First-principles data

surface-hydroxylated m-ZrO₂(-111) (4.5 OH_br/nm²), surface Zr atom (bonded to 6 O, and to Cl of the adsorbate; 1.2 Å below the adsorbate-free surface's top heavy atom) beside the adsorbed product of the step O-H* + TaCl5 → O-TaCl4* + HCl, adsorption density 0.75 nm⁻² by PBEsol ΔSCF on r2SCAN+rVV10 geometries (remark: its lab check passed, but had no case like this; the product may have lower forms; less sure for a transition metal in a compound) → core-level Zr 3d5/2 binding-energy shift (relative to the substrate's own line) 0.27 eV